DFT results

crystal, space group, method, result
Al₄As₄SeZn, "R3m, #160", HSE, magnetic moment 0.0 μ_B/atom
Cd4TeS3, P-43m, DD-r2SCANH with spin-orbit coupling, lowest direct band-to-band transition energy minus band gap in DD-r2SCANH 0.00 eV